DFT results

| formula | symmetry | case | method | ⁶⁷Zn electric quadrupole coupling e²qQ/h [MHz] | EFG asymmetry (V<sub>xx</sub> − V<sub>yy</sub>)/V<sub>zz</sub> | net spin within the atom's Voronoi cell [electrons] | s-projected spin magnetization within the atom's PAW sphere [electrons] | N<sub>d</sub>↑ − N<sub>d</sub>↓ in the atom's PAW sphere [electrons] |
|---|---|---|---|---|---|---|---|---|
| wurtzite ZnO | P63mc | Ag on Zn's site next to S on O's site, charge 0, spin 1/2, about C3v symmetry, nucleus: Zn with 3 O at 1.95 to 1.96 Å and 1 S at 2.27 Å, 3.78 Å from the atom with the most spin, mean of 3 alike | hybrid DFT (HSE06) | 13.1 | 0.56 | 0.008 | -0.001 | 0.005 |